At the WC level, TiNbCu2 in Pmm2 (at 8 GPa) shows an average DOS within approximately ±0.2 eV of the Fermi level of 0.691 states/eV per atom and an average electron speed at the Fermi level of 3.948 10⁵ m/s. In the lab, NbO2 (tetragonal, I41/a) shows a shear modulus of 97.7 GPa (298 K, Hill average from single-crystal constants, ultrasonic pulse). According to PBEsol, rutile NbO2 in P42/mnm has an average DOS within approximately ±0.2 eV of the Fermi level of 0.495 states/eV per atom, a Hill shear modulus of 99.15 GPa, a VRH-averaged elastic modulus E of 263.2 GPa, a C11 of 339.0 GPa, a C12 of 257.6 GPa and a C13 of 183.2 GPa. According to r2SCAN, rhombohedral HfZrCN in #160 has an average DOS within approximately ±0.2 eV of the Fermi level of 0.223 states/eV per atom and an average electron speed at the Fermi level of 8.963 10⁵ m/s. At the PBEsol level, hexagonal NbV₂N₃ in #174 (+0.75% (0001) biaxial strain) shows an average DOS within approximately ±0.2 eV of the Fermi level of 0.274 states/eV per atom, an E(ε) − E(0) of 2.236 meV per atom and an average in-plane stress (tensile positive) of 5.102 GPa. At the PBEsol level, tetragonal TiAlCN in #123 shows an average DOS within approximately ±0.2 eV of the Fermi level of 0.063 states/eV per atom. According to LDA, monoclinic ordered NiSi₀.₂₅Ge₀.₇₅ in #6 (-1% (001) biaxial strain) has an average DOS within approximately ±0.2 eV of the Fermi level of 0.335 states/eV per atom. According to BLYP, hexagonal AgBC in #194 (remark: doubtful: it relaxed to a cell whose proportions differ from the given one's by over 8%) has an average DOS within approximately ±0.2 eV of the Fermi level of 0.276 states/eV per atom. At the PBE level, TiNbO4 in I-4m2 (+1.6% biaxial strain in the (001) plane) shows an average DOS within approximately ±0.2 eV of the Fermi level of 0.578 states/eV per atom, a near-E_F spin polarization of 65.69 %, a maximum local spin moment of 0.434 μ_B, an E(ε) − E(0) of 4.967 meV per atom and an average in-plane stress (tensile positive) of 4.228 GPa. At the LDA+U level, NiIn2SnO6 in P-6m2 (+1.2% biaxial strain in the (0001) plane) (remark: doubtful: the k-mesh, or the interpolation on it, may be too coarse) shows an average DOS within approximately ±0.2 eV of the Fermi level of 0.117 states/eV per atom. At the PBEsol level, GeSb2Te4 in R-3m (+2.4% biaxial strain in the (0001) plane, other dimensions held) (remark: doubtful) shows an average DOS within approximately ±0.2 eV of the Fermi level of 0.335 states/eV per atom. According to r2SCAN, hexagonal PbIr₆Ge in #187 (remark: doubtful) has an average DOS within approximately ±0.2 eV of the Fermi level of 0.569 states/eV per atom. According to vdW-DF-cx, monoclinic Ti₃Se₄ in #12 ([001]–[010] shear strain: +4.5%) has an average DOS within approximately ±0.2 eV of the Fermi level of 0.930 states/eV per atom, a near-E_F spin polarization of 33.38 % and a maximum local spin moment of 0.740 μ_B.